Simulation summary

Crystal	Space group	System	Functional	N(E) within ~0.2 eV of E$_{F}$ [states/eV per atom]
TaNb2P3	I4/mmm	at 8 GPa	LAK	0.661